| Formula | Space group | Case | Functional | Remark | Result |
|---|---|---|---|---|---|
| Hf₂ZrAl | #123 | neutral vacant zirconium site (Va_Zr), 32-atom simulation cell | optPBE-vdW | - | density of states N(E) averaged over approximately E_F ± 0.4 eV 0.858 states/eV per atom |
| Ba₃SrN₂FBr | #6 | - | HSE | - | calculated bandgap 2.14 eV |
| Ti₂Fe₂Co₇Au | #1 | middle pair | r²SCAN | doubtful | shortest Au–Au distance 3.817 Å |
| CoCrP2 | P21/m | - | GGA-PBEsol | - | cell parameter a 5.154 Å; length of lattice vector b 3.068 Å; unit cell dimension c 5.776 Å; ρ 6.286 g/cc; average nearest-neighbour interatomic distance 2.239 Å; lattice angle β of the conventional cell 90.44 ° |
| Zr₂MoCu | #225 | vanadium-on-molybdenum substitution, on 1 of 8 sublattice sites | r²SCAN | doubtful | substitution energy 0.16 eV |
| Zr2Ti3NbN6 | Pm | neutral Ti vacancy (site 3 of 3), 24-atom cell | GGA-PBEsol | - | density of states N(E) averaged over approximately E_F ± 0.4 eV 0.350 states/eV per atom |
| Mg6PtGa2 | P-62m | - | r²SCAN | - | cell parameter a 7.703 Å; unit cell dimension c 3.359 Å |
| ScTi₂Ir₉ | #123 | - | rSCAN | - | density of states N(E) averaged over approximately E_F ± 0.4 eV 0.807 states/eV per atom |